r²SCAN molecular dynamics predicts that a lattice O atom given an initial recoil energy in InGaZnO4 (layered structure with Ga/Zn ordering, lattice parameters b < a < c, bonded to 1 Ga and 3 In, 182-atom cell, 0 K, knock-on direction roughly 3° off [-100], 28° away from the nearest bond direction, path passing 1.1 Å from the In atom 2.0 Å ahead) (remark: may be off, as a trajectory didn't conserve energy well) has a peak kinetic energy of any non-PKA atom (20.6 eV recoil) of 5.1 eV and a peak kinetic energy of any non-PKA atom (22.6 eV recoil) of 6.6 eV.
ωB97M-V//ωB97X-D3(BJ) predicts that the reactant complex of the gas-phase abstraction Pt(CH3)3Cp + CH3 → Pt(CH2)(CH3)2Cp + CH4 (spin doublet) (remark: not checked against measurements) has an enthalpy change from the free reactants at 298 K of -3.1 kJ/mol.
harmonic transition-state theory on optB88-vdW//rev-vdW-DF2 gives the reaction Ru(EtCp)(dmpd)* + H* → Ru(dmpd)* + EtCpH* on Ru(10-11) (EtCpH: 1-ethylcyclopentadiene, dmpd: 2,4-dimethylpentadienyl) (remark: the same calculation in rev-vdW-DF2 missed its lab check on barriers; the path may rise further; only an estimate, as no saddle converged) a log10 of the forward rate constant in s⁻¹ at 200 °C, per site at unit coverages of 0.8, a log10 of the forward rate constant in s⁻¹ at 300 °C, per site at unit coverages of 3.1, a log10 of the forward rate constant in s⁻¹ at 400 °C, per site at unit coverages of 4.7 and a log10 of the reverse rate coefficient in s⁻¹ per surface site at 300 °C, for unit coverages of the reacting species of -19.0.
HISS + one-dimensional multiphonon theory with HSE06 coupling gives a nearest-neighbor H(i)–As(Si) pair in 4H-SiC in P6_3mc (Si site with quasi-cubic stacking, spin magnetic moments of 1 μB in the +1 charge state and 0 μB in the 0 charge state, with the 0 state in a metastable atomic configuration) (remark: one charge is never the lowest (negative U); such values missed their lab check badly, and real capture can be far faster) a hole capture cross section by direct multiphonon emission at 300 K for the defect in charge state 0 of 1.4e-17 cm².
r²SCAN+rVV10 predicts that the reaction La* + 3 F* + PEt3(g) → La vacancy + LaF3(PEt3)(g) at a top La atom (originally bonded to 9 F) on (0001) facet of LaF3 (A = 1.33 nm² per surface cell) (remark: not checked against measurements) has a ΔE_rxn per atom removed (overall reaction) of 5.33 eV.
HSE06 ΔSCF on r²SCAN geometries predicts that a nearest-neighbor O(i)–Si(La) pair in hexagonal La2O3 in P-3m1 (charge -1, on the O site with 4 La at 2.37 to 2.45 Å, atom: O with 1 Si at 1.68 Å and 3 La at 2.63 to 2.77 Å, 1.7 Å from the defect) (remark: such values missed their lab check) has an O 1s binding energy shift with respect to the corresponding site in the pristine bulk of 0.84 eV and an O 1s core-level shift with respect to the site-averaged pristine bulk value of 0.97 eV.
HSE06 hybrid DFT gives a Si dangling bond (backed by three Si) with added CH3 near the interface of SiO2 on Si0.75Ge0.25(001) strained to Si (d_int = 0.8 Å (in Si0.75Ge0.25, from interface #2)) (remark: one site in one model; the site was built around H, so may be tight; a lower structure may be missing; its depth differs with its charge; not checked against measurements) a passivation reaction energy (negative if exothermic) exchanging atoms with graphite and H2 molecules (Fermi level at mid-gap of Si0.75Ge0.25) of -1.23 eV and a CH4-based passivation reaction energy with 1/2 H2 by-product (negative if exothermic), Fermi energy at mid-gap of Si0.75Ge0.25 of 0.14 eV.
HSE06 hybrid DFT gives a nearest-neighbor Si(Hf)–Si(Hf) pair in ordered Hf0.5Zr0.5O2 in Pc (polar orthorhombic phase, Hf and Zr in alternate (001) planes, charge -1, spin 1/2, about C1 symmetry, nucleus: Si with 5 O at 1.71 to 1.83 Å, part of the defect, 6.45 Å from the atom with the most spin) (remark: this charge is never the stable one; the isotropic part lacks core polarization) a ²⁹Si isotropic hf coupling (Axx + Ayy + Azz)/3 of -0.02 MHz and an axial spin-dipolar term b of the ²⁹Si A-tensor (A∥ = a_iso + 2b) of -0.12 MHz.